DFT results

OH adsorbed on Ir(111) by rev-vdW-DF2 => shortest adsorbate-to-substrate O–Ir bond distance 2.15 angstrom, intra-adsorbate O–H bond length 0.98 angstrom